formula, symmetry, case, theory, result
lanthanum aluminum germanide LaAl₂Ge₂, No. 164, "(112̄0) surface, film thickness 6.4 Å", DFT-LDA, density of states N(E) averaged over approximately EF ± 0.2 eV 0.340 states/eV per atom
francium rubidium bromide Fr₄RbBr₅, No. 71, -, DFT (r2SCAN), average volume per atom 50.0 Å3/atom